First-principles data

According to r²SCAN+SOC, the (11-20) surface of YScPd4Sn2 in R-3m, No. 166 (11.6 Å film) (remark: doubtful: it includes the strain energy of another functional's geometry) has a surface energy γ of 1.16 J m⁻².